DFT results

formula; space group; method; result
Cl₉K₃LiV₂; C2/m, monoclinic; r2SCAN+U; E_form -1.89 eV atom⁻¹
hydroxylborite (BH₃Mg₃O₆); -; DFT (r2SCAN); "band gap pressure coefficient 48.1 meV/GPa; calculated V(dE_g/dV) -5.44 eV; calculated dE_g^dir/d ln V -5.58 eV; bulk modulus 113 GPa"
CoGa₃Sc₃; C2/m, monoclinic; DFT (r2SCAN); "number of 4p electrons per gallium atom in filled states 2.7; normalized first moment of the occupied Ga 4p projected density of states about EF -2.28 eV"
FrK₂O₂Pt; Pnnm, orthorhombic; DFT (r2SCAN); V/N 25.1 Å3/atom
C₃₀H₁₈N₆; P-1, triclinic; r2SCAN+rVV10 shifted to the HSE06 gap; "n(589 nm, E nearly ⊥ ac) 1.62; index of refraction at 24° to the a-axis for a wavelength of 589 nm 2.06; principal index of refraction at λ = 589 nm with vibration direction 25° from c 2.36"
GeIrLaN; P4/nmm, tetragonal; DFT (r2SCAN); V/N 17.5 Å3/atom
Hf5Fe4Pt; P4/mmm; DFT (r2SCAN); net magnetization 0.00 μB per atom
C₁₂H₂₀Cl₂PdS₂; P-1, triclinic; r2SCAN+rVV10; "mean atoms-in-molecules (AIM) basin volume for Pd 19.3 Å³; mean atoms-in-molecules (AIM) basin volume for C 8.3 Å³; mean atoms-in-molecules (AIM) basin volume for H 6.3 Å³; mean atoms-in-molecules (AIM) basin volume for S 20.7 Å³; mean atoms-in-molecules (AIM) basin volume for Cl 30.8 Å³"